First-principles data

| Formula | Symmetry | System | Functional | Remark | ΔE_sub [eV] |
|---|---|---|---|---|---|
| Ga5N2As2Sb | R3m | Sn substituting for As (site 1 of 2), 1 in 8 | MS1 | doubtful: it includes the strain energy of another functional's geometry | 1.55 |
| Ba3Ga3Si2NbO14 | P321 | Si-site Al, on 1 of 4 sublattice sites | mBEEF | doubtful: it includes the strain energy of another functional's geometry | 2.91 |
| Heusler ScPd2Al | - | Al-site Ga, on 1 of 8 sublattice sites | r2SCAN+SOC | - | 0.31 |
| NaCuHf2Se5 | P21/m | Cu-site Mg, on 1 of 4 sublattice sites | DFT (r2SCAN) | - | -0.50 |
| LaLuSc2O6 | Imm2 | Sc-site Hf, on 1 of 6 sublattice sites | PET-OMat-S (machine-learned potential) | - | 0.35 |
| La3AlO | Cmcm | Zr substituting for La (15-fold site), 1 in 18 | TM | doubtful: it includes the strain energy of another functional's geometry | 0.41 |
| beta-Li3TaO4 | C2/c | Pt substituting for Li (site 3 of 3), 1 in 12 | DFT (r2SCAN) | - | 6.77 |
| CaMg2Y3 | P4/mmm | Mg-site Mn, on 1 of 8 sublattice sites | DFT (PBEsol) | - | 0.88 |
| NiBiTe | P3m1 | Bi-site In, on 1 of 9 sublattice sites | DFT (PBEsol) | - | 0.19 |
| ScTlTe2 | R-3m | Te-site Sb, on 1 of 14 sublattice sites | hybrid DFT (HSE06) | - | 1.61 |
| BaIrNiCu | R3m | Ir-site Co, on 1 of 8 sublattice sites | r2SCAN+rVV10 | - | 0.74 |
| LuVO4 | C2/c | Lu-site Au, on 1 of 4 sublattice sites | DFT (PBEsol) | - | 11.33 |
| ZrRuNiIn | F-43m | Hf substituting for Zr, 1 in 8 | DFT (r2SCAN) | - | -0.05 |
| ordered Cd0.75Hg0.25Se | Pmn21 | Hg-site Ga, on 1 of 4 sublattice sites | DFT-LDA | doubtful: it includes the strain energy of another functional's geometry | 0.00 |
| rhombohedral Ni3C | - | C-site Si, on 1 of 8 sublattice sites | MACE-MPA-0 (machine-learned potential) | - | 0.43 |
| Ti2InN | R-3m | In-site Al, on 1 of 7 sublattice sites | r2SCAN+SOC | - | -0.13 |
| RbMnO4 | Pnma | Mn-site Tc, on 1 of 4 sublattice sites | hybrid DFT (HSE06) | - | -3.43 |
| Ga7PAs2Sb4 | Cm | As-site S (site 2 of 2), on 1 of 6 sublattice sites | PET-MAD-S 1.6 (machine-learned potential) | - | 0.19 |
| Al8C3N4 | R-3m | Cl substituting for C (4-fold site), 1 in 12 | r2SCAN+SOC | - | 2.01 |
| BaLaTe2 | P4/mmm | Te-site Se (next to 4 Ba and 2 La), on 1 of 16 sublattice sites | r2SCAN+SOC | - | -0.61 |
| Zr2Zn3In3 | Pmmm | Zr-site Hf, on 1 of 8 sublattice sites | DFT (PBEsol) | - | 0.50 |
| Mg13Ag2 | P-1 | Li substituting for Ag, 1 in 6 | DFT (r2SCAN) | - | 0.22 |
| CaAu6Si2 | P4/mmm | Pt substituting for Au (14-fold site), 1 in 24 | r2SCAN+SOC | doubtful: it includes the strain energy of another functional's geometry | -0.19 |
| rhombohedral perovskite BiAlO3 | - | Al-site Li, on 1 of 8 sublattice sites | DFT (PBEsol) | - | 5.70 |
| MgScPt | P31m | Mg-site Cd, on 1 of 9 sublattice sites | DFT (PBEsol) | - | 0.22 |
| Ag3In | C2/m | Pb substituting for In, 1 in 8 | WC | doubtful: it includes the strain energy of another functional's geometry | 0.75 |
| VMoC | Pca21 | S substituting for C, 1 in 8 | PET-MAD-S 1.6 (machine-learned potential) | - | 0.89 |
| YAlO3 | Pnma | C substituting for O (5-fold site), 1 in 24 | r2SCAN+D3(BJ)-ATM | doubtful: it includes the strain energy of another functional's geometry | 9.43 |
| Ti2TaMn | P4/mmm | Mo substituting for Ti, 1 in 16 | r2SCAN+SOC | doubtful: it includes the strain energy of another functional's geometry | 0.11 |
| Sn2TiO4 | P42/mbc | Sn-site Ca, on 1 of 8 sublattice sites | vdW-DF-C09 | doubtful: it includes the strain energy of another functional's geometry | -3.59 |
| Y4Ag | I4/m | Ag-site Au, on 1 of 5 sublattice sites | DFT (r2SCAN) | - | -1.24 |
| BaMgAgGe2 | I-4m2 | Ge-site Zn, on 1 of 18 sublattice sites | MACE-MPA-0 (machine-learned potential) | - | 0.61 |